Simulation summary

Compound & Symmetry & System & Theory & Remark & Mean electron effective mass [electron masses] \\
\hline
Ga4Se3S & P63mc & - & r2SCAN+rVV10, without spin-orbit coupling, over all directions & - & 0.42 \\
MoSb14O24 & P1 & - & DFT-r2SCAN & - & 4.26 \\
hexagonal BaZnBe2O4 (barium zinc beryllium oxide) & P-62c, hexagonal & carriers: electrons & HSE06 with spin-orbit coupling where it matters, over all directions & - & 0.57 \\
orthorhombic Y3GaO6 (yttrium gallium oxide) & Cmc2_1, orthorhombic & - & HSE06 with spin-orbit coupling where it matters, over all directions & - & 0.48 \\
rhombohedral PbBi2Se4 (lead bismuth selenide) & R-3m, rhombohedral & - & r2SCAN+rVV10, without spin-orbit coupling, over all directions & - & 0.20 \\
monoclinic GeKSe3Tl & C2/m, monoclinic & - & r2SCAN+rVV10, without spin-orbit coupling, over all directions & - & 1.00 \\
16H polytype of CdI2 & P6_3mc, hexagonal & - & r2SCAN+rVV10, without spin-orbit coupling, over all directions & - & 0.57 \\
monoclinic Ba2SrUO6 (barium strontium uranium oxide) & P2_1/c, monoclinic & carriers: electrons & HSE06 without spin-orbit coupling, over all directions & or more & 50.00 \\
cubic CaSc2Se4 (calcium scandium selenide) & Fd-3m, cubic & - & r2SCAN, without spin-orbit coupling, over all directions & - & 0.72 \\
rhombohedral Bi2Sn3Te6 (bismuth tin telluride) & R-3m, rhombohedral & - & r2SCAN+rVV10 & - & 0.26 \\
tetragonal SrSnO3 & I4/mcm & - & HSE06 with spin-orbit coupling where it matters, over all directions & - & 0.30 \\
SnGeO4 & Cmmm & - & r2SCAN+rVV10, without spin-orbit coupling, over all directions & - & 0.23 \\